HSE run on 4H-SiC, S_C, 4H polytype, charge +1, spin 1/2, on the hexagonal site of C, about Cs symmetry, nucleus: Si with 4 C at 1.88 to 1.90 Å, 2.72 Å from the atom with the most spin (remark: the isotropic part lacks core polarization) finished: ²⁹Si A-tensor principal component of least magnitude = 0.15 MHz, median-magnitude eigenvalue of A(²⁹Si) = 6.52 MHz, ²⁹Si A-tensor eigenvalue of greatest magnitude = 6.56 MHz
HSE run on diamond cubic Si (Fd-3m), interstitial Co, charge 0, spin 1/2, about D3d symmetry, nucleus: Si with 1 Co at 2.33 Å and 4 Si at 2.33 to 2.43 Å, 2.33 Å from the atom with the most spin, mean of 6 alike (remark: not HSE06's ground state; the isotropic part lacks core polarization) finished: ²⁹Si A-tensor principal component of least magnitude = 12.3 MHz, median-magnitude eigenvalue of A(²⁹Si) = 13.8 MHz, ²⁹Si A-tensor eigenvalue of greatest magnitude = 13.9 MHz